Simulation summary

At the RPBE at r2SCAN's lattice level, a pair made of substitutional gold and substitutional carbon in Si (charge 0, Cs but nearly C3v symmetry, local vibrational mode: the highest of 2) shows an ω_harm (64-site cell, 1 k-point) of 675 cm^-1. At the r²SCAN level, a pair made of a carbon dopant on a silicon site and interstitial oxygen in alpha-quartz SiO2 (charge 0, C1 symmetry, local vibrational mode: the 3rd highest of 5, mainly a stretch of O-O, in a phonon gap) (remark: its lab check passed, but had no case like this) shows a harmonic vibrational frequency of 965 cm^-1, a vibrational frequency in the harmonic approximation with the defect's C labelled as ¹³C rather than ¹²C of 961 cm^-1, a harmonic vibrational frequency with ¹⁸O substituted for ¹⁶O at the defect O atom of 943 cm^-1 and a localized-mode frequency in the harmonic approximation with an O at 1.45 Å from the defect's O labeled as ¹⁸O rather than ¹⁶O of 947 cm^-1.